r²SCAN predicts that BiSbSe3 [Cc] (remark: doubtful: it relaxed to a cell whose proportions differ from the given one's by over 8%) has a direction-averaged hole mass m_h (harmonic mean) of 0.771 m_0.